DFT results

1. nickel adatom on gold (111): transition-state theory on RPBE with r²SCAN+rVV10's prefactor (remark: the same calculation in r2SCAN+rVV10 missed its lab check on barriers; the prefactor is assumed, and may be tenfold off) atomic exchange rate per path, adatom with surface atom, at 25 °C 9300 s⁻¹, atomic exchange rate per path, adatom with surface atom, at 100 °C 480000 s⁻¹, atomic exchange rate per path, adatom with surface atom, at 250 °C 4.3e+07 s⁻¹, atomic exchange rate per path, adatom with surface atom, at 400 °C 5.3e+08 s⁻¹
2. a single Ag adatom on Cu(110) under 3% of biaxial tension: transition-state theory on PBEsol with r²SCAN+rVV10's prefactor (remark: not checked against measurements; the prefactor is assumed, and may be tenfold off) atomic exchange rate per path, adatom with surface atom, at 25 °C 5300 s⁻¹, atomic exchange rate per path, adatom with surface atom, at 100 °C 270000 s⁻¹, atomic exchange rate per path, adatom with surface atom, at 250 °C 2.3e+07 s⁻¹, atomic exchange rate per path, adatom with surface atom, at 400 °C 2.8e+08 s⁻¹
3. titanium adatom on molybdenum (211): transition-state theory on PBEsol with r²SCAN+rVV10's prefactor (remark: the same calculation in r2SCAN+rVV10 missed its lab check on barriers; the prefactor is assumed, and may be tenfold off) atomic exchange rate per path, adatom with surface atom, at 25 °C 9.4e-11 s⁻¹, atomic exchange rate per path, adatom with surface atom, at 100 °C 3.1e-06 s⁻¹, atomic exchange rate per path, adatom with surface atom, at 250 °C 0.44 s⁻¹, atomic exchange rate per path, adatom with surface atom, at 400 °C 320 s⁻¹